Computed values

| compound | space group | system | method | remark | result |
|---|---|---|---|---|---|
| diamond cubic Si | Fd-3m | Pd_i diffusion, path: the lowest for long-range travel, charge 0 | DFT (PBEsol) | - | migration energy ΔE_m 0.22 eV |
| m-HfO2 | - | Pd_i diffusion, path: the lowest for long-range travel within one plane, charge 0 | DFT (r2SCAN) | not checked against measurements | migration energy ΔE_m 2.52 eV; migration volume ΔV_m = ∂E_m/∂P 10.8 Å3; strain derivative of the migration barrier for biaxial strain in the (001) plane (tensile positive) -140 meV/%; strain coefficient of the migration energy under uniaxial tension along [100] -34 meV/% |
| diffusion of the Al self-interstitial along the Σ3 (111)[1-10] symmetric tilt grain boundary in CsCl-type NiAl | - | - | DFT (r2SCAN) | not checked against measurements; the defect's lowest form includes an antisite, and might come apart | migration barrier along [1-10] 1.48 eV; migration barrier along [11-2] 1.48 eV; lowest-direction migration energy relative to bulk 1.11 eV; migration barrier in the easiest direction minus the bulk's, plus the segregation energy -3.11 eV |
| orthorhombic NiSi | Pnma | Sn_i diffusion, lattice parameters b < a < c | PBEsol on r2SCAN geometries | not checked against measurements | migration energy along [010] 1.63 eV; activation energy for migration in three dimensions 2.23 eV; solution energy at the highest saddle point, relative to bulk Sn 5.85 eV |
| monoclinic ZrO2 | - | Ru_i diffusion, path: the lowest for long-range travel within one plane, charge +1 | DFT (r2SCAN) | not checked against measurements | migration energy ΔE_m 2.92 eV |
| 4H-SiC | P6_3mc | Zr_i diffusion, path: the lowest for long-range travel within one plane, charge 0 | DFT (r2SCAN) | a change of spin could lower the barrier; not checked against measurements | migration energy ΔE_m 1.96 eV; migration volume ΔV_m = ∂E_m/∂P 0.4 Å3 |
| adsorbed atomic V on Al-terminated Al3V(101) (D0_22 structure) | - | most stable termination, unreconstructed | RPBE | the same calculation in r2SCAN missed its lab check on pure metals' adatoms; its lowest form is V on Al's site plus Al adatom; a lower path may exist; uses lower magnetic states in which it wasn't relaxed; this ideal face wouldn't be stable in equilibrium | hopping barrier across [010] 2.21 eV; ΔE_f + ΔE_m for diffusive transport perpendicular to [010], stoichiometric crystal at 300 °C 2.45 eV; energy of the saddle point for diffusion perpendicular to [010] with respect to the unreconstructed defect 1.68 eV |
| cubic Al3Sc | Pm-3m | V_AlV_Sc | DFT (r2SCAN) | this method missed its lab check on diffusion in compounds; a lower path may exist | migration energy ΔE_m 1.90 eV; E_a of diffusion including the defect formation energy, stoichiometric compound at 300 °C 4.44 eV |
| tetragonal TiAl3 | I4/mmm | vacancy-assisted hafnium migration, substitutional on the Al site, paired with V_Al | PBEsol on r2SCAN geometries | not checked against measurements; an upper bound; activation energies built on it missed their lab check | migration energy in the (001) plane 1.62 eV; upper-bound activation energy for migration in three dimensions 2.23 eV; peak energy of the highest impurity–vacancy exchange step, measured from the most strongly bound impurity–vacancy pair 0.74 eV |
| fluorite-type CoSi2 | - | vacancy-mediated titanium diffusion on the cobalt sublattice, path: the lowest for long-range travel | DFT (r2SCAN) | not checked against measurements | migration energy ΔE_m 2.94 eV; migration volume ΔV_m = ∂E_m/∂P 7.3 Å3; lowest slope of migration energy vs. tensile biaxial strain in the (001) plane among hop orientations -209 meV/%; strain derivative of the migration barrier for biaxial strain in the (001) plane (tensile positive), maximum over orientations 66 meV/%; lowest (signed) strain coefficient of the migration energy among orientations, under uniaxial tension along [100] -109 meV/%; maximum strain derivative of the migration barrier over orientations, uniaxial stress along [100] (tensile strain positive) 63 meV/% |
| RhSi | P213 | Rh on Si's site paired with one Si vacancy | DFT (PBEsol) | the same calculation in r2SCAN missed its lab check on diffusion in compounds | migration energy ΔE_m 1.02 eV; E_a of diffusion including the defect formation energy, stoichiometric compound at 300 °C 4.10 eV |
| monoclinic Ga2O3 | - | vacancy-mediated aluminum diffusion on the gallium sublattice, path: the lowest for long-range travel along one line, charge -3 | hybrid DFT (HSE06) | depends on the cell's size; not checked against measurements | migration energy ΔE_m 2.30 eV |
| hexagonal Ti5Si3 | P6_3/mcm | vacancy-assisted cobalt migration, substitutional on the Ti site, paired with V_Ti | optB86b-vdW on r2SCAN geometries | not checked against measurements; activation energies built on it missed their lab check | migration energy along [001] 2.52 eV; upper-bound activation energy for migration in three dimensions 3.33 eV; peak energy of the highest impurity–vacancy exchange step, measured from the most strongly bound impurity–vacancy pair 2.29 eV |
| cubic TiN | Fm-3m | titanium vacancy diffusion, diffusion of the material's own atoms | PBEsol on r2SCAN geometries | not checked against measurements; activation energies built on it missed their lab check | activation energy for migration in three dimensions 4.00 eV |
| trigonal W2C | P-31m | vacancy-assisted nickel migration, substitutional on the W site, paired with V_W | PBEsol on r2SCAN geometries | not checked against measurements; activation energies built on it missed their lab check | migration energy in the (001) plane 2.80 eV; upper-bound activation energy for migration in three dimensions 2.82 eV; peak energy of the highest impurity–vacancy exchange step, measured from the most strongly bound impurity–vacancy pair 1.39 eV |
| cubic RhAl | Pm-3m | aluminum-on-rhodium-site plus rhodium monovacancy pair | RPBE | the same calculation in r2SCAN missed its lab check on diffusion in compounds | migration energy ΔE_m 3.18 eV; E_a of diffusion including the defect formation energy, stoichiometric compound at 300 °C 6.59 eV |